Calculated properties

Within r2SCAN+rVV10, HexSH adsorbed on bare Ru(0001) (coverage 0.99 per nm², intact) (remark: at best metastable, as a reacted form is lower in r2SCAN+rVV10) is found to have a closest bonding distance of adsorbate S to surface Ru of 2.30 Å, a largest-magnitude change in S-C bond length on adsorption (signed) of 0.030 Å and a largest-magnitude change in S-H bond length on adsorption (signed) of 0.020 Å.